Computed values

| compound | space group | case | theory | N(E) within ~0.2 eV of EF [states/eV per atom] | spin polarization ratio near the Fermi energy [%] | highest spin magnetic moment among all atomic sites [μ_B] |
|---|---|---|---|---|---|---|
| tetragonal NiCoRu (110) surface | I4mm | 10.8 Å film | r2SCAN meta-GGA | 0.947 | -17.24 | 2.103 |